Simulation summary

| formula | symmetry | method | magnetic moment [μB/atom] |
|---|---|---|---|
| ZnZrSn5O13 | C2/m | HSE06 | 0.0 |